Calculated properties

formula  symmetry  case  method  remark  lowest resonance frequency of phonon scattering from scattering phase shifts, sharp and broad resonances alike [THz]
ZnInGaO4  R3m  Mg on Ga's site, ordered model, charge -1  HSE06 (partly with r²SCAN force constants) + T-matrix  not checked against measurements; the defect's scattering is probably a little low; a charged defect's resonance can depend on the cell's size; the real, disordered material conducts heat much less well  2.7
beta-carborundum  -  Gd replacing C, q = +3, with off-site relaxation of the gadolinium atom  r²SCAN + T-matrix  not checked against measurements; the defect's scattering is probably a little low; a charged defect's resonance can depend on the cell's size  2.5
rutile germanium oxide  -  P replacing Ge, charge state +1  HSE06 (partly with r²SCAN force constants) + T-matrix  not checked against measurements; the defect's scattering is probably a little low; a charged defect's resonance can depend on the cell's size  6.2
wurtzite AlN  P63mc  interstitial W, neutral  HSE06 (partly with r²SCAN force constants) + T-matrix  not checked against measurements; from a small supercell, whose images affect the defect strongly  4.6
gallium mononitride  -  Sb replacing Ga, charge state +2  PBEsol (partly with r²SCAN force constants) + T-matrix  not checked against measurements; the defect's scattering is probably a little low; a charged defect's resonance can depend on the cell's size  4.0
rutile tin(IV) oxide  P4₂/mnm, #136  Nb replacing Sn, charge state +1  PBEsol (partly with r²SCAN force constants) + T-matrix  not checked against measurements; the defect's scattering is probably a little low; a charged defect's resonance can depend on the cell's size; the change in the bonds probably reaches beyond the atoms calculated  2.3
indium monophosphide  -  Al replacing In, electrically neutral  PBEsol (partly with r²SCAN force constants) + T-matrix  not checked against measurements  2.9
monoclinic hafnium dioxide  -  C replacing Hf, relaxed off-site C, interstitial–vacancy-like configuration, defect charge -4  PBEsol (partly with r²SCAN force constants) + T-matrix  not checked against measurements; the defect's scattering is probably a little low; a charged defect's resonance can depend on the cell's size; the host's anharmonic force constants fit less well than usual  3.0
zinc-blende aluminum monophosphide  F4̄3m, #216  vacancy on the Al sublattice, charge state -3  HSE06 (partly with r²SCAN force constants) + T-matrix  not checked against measurements; the defect's scattering is probably a little low; a charged defect's resonance can depend on the cell's size; the change in the bonds probably reaches beyond the atoms calculated; a lower structure may have been missed; this charge state may not be the stable one  4.7
carbon  Fd3̄m, #227  Pd at a substitutional site, net charge: +1, unpaired electrons: 1  PBEsol (partly with r²SCAN force constants) + T-matrix  not checked against measurements; leaves out scattering by the defect's spin or reorientation; rough, as its spin state depends on the k-points  3.7
corundum (aluminium oxide)  -  Be replacing Al, q = -1, with off-site relaxation of the beryllium atom  HSE06 (partly with r²SCAN force constants) + T-matrix  not checked against measurements; the defect's scattering is probably a little low; a charged defect's resonance can depend on the cell's size  6.6
beta-trisilicon tetranitride  P6₃/m, #176  interstitial Li atom, charge state +1  HSE06 (partly with r²SCAN force constants) + T-matrix  not checked against measurements; the defect's scattering is probably a little low; a charged defect's resonance can depend on the cell's size; this method makes the pure crystal's conductivity far too high; rough, as an atom is too loosely held to be harmonic  3.0